{"formula": "the aqueous oxidation of the Si-Si bond of SiF3-SiH3 (a cluster model of silicon) by H2O2 with NH3", "case": "3 further explicit waters, etchant at 1 mol/L, its parts already together, multistep oxidation", "xc": "PBE0-D3(BJ)/SMD//B3LYP-D4", "remark": "this method missed its lab check", "ΔGRC relative to isolated reactants (T = 25 °C) [kJ/mol]": 31.5, "G_rel of the 1st TS (forming Si–O bond, 25 °C, zero at separated reactants) [kJ/mol]": 36.2, "free energy of intermediate 1 (adduct) at 25 °C with respect to the separated reactants [kJ/mol]": 31.2, "relative Gibbs energy of the adduct INT2 (25 °C, separated reactants as zero) [kJ/mol]": -16.2, "ΔG_TS3 (relative to separated reactants, Si-O formation, Si-Si cleavage, O-O cleavage, H transfer, T = 25 °C) [kJ/mol]": 5.9, "ΔGPC relative to isolated reactants (T = 25 °C) [kJ/mol]": -546.7}
{"formula": "gas-phase dissociative electron attachment e⁻ + PtHMe(cod) → PtMe(cod) + H⁻", "case": "cod: 1,5-cyclooctadiene", "xc": "ωB97M-V//ωB97X-D3(BJ)", "remark": "not checked against measurements", "thermochemical onset at 0 K [eV]": 2.72}